Computed values

An O atom (bonded to 2 In and 1 Ga; 2.96 Å from the defect) at interstitial H (charge -1; as a hydroxyl; nearest metals Ga at 2.4 Å, Ga at 2.5 Å, Ga at 2.7 Å, In at 2.8 Å and Ga at 2.9 Å) in InGaZnO4 (amorphous) was studied in HSE06 on r²SCAN geometries (remark: such values missed their lab check; a learned potential made the glass; it may ionize in a larger cell; metals trap two of the electrons, and in HSE06 such forms are almost never as stable as charge +1), where its NQCC C_Q for ¹⁷O equals 5.72 MHz.